Computed values

α-quartz SiO2(10-10) with 7.6 vicinal silanols per nm², after adsorbing 1.5 HF per nm², surface unit cell of 1.31 nm² | rev-vdW-DF2//r2SCAN+rVV10 | shift of the vacuum level from the unmodified surface (against the potential deep in the slab) 0.04 eV
substrate-free HfO<sub>2</sub> film 6 cation layers thick, cut parallel to the (-111) plane of the monoclinic P21/c crystal, 2 H<sub>2</sub>O adsorbed per face, 2 Gd for Hf and 1 O vacancy per 44 Å² cell, dopants in the outermost cation layer | one-shot HSE06 on r2SCAN+rVV10 orbitals and geometries (remark: the same calculation in r2SCAN+rVV10 missed its lab check) | segregation energy from the film's middle (negative if favorable) -0.986 eV per Gd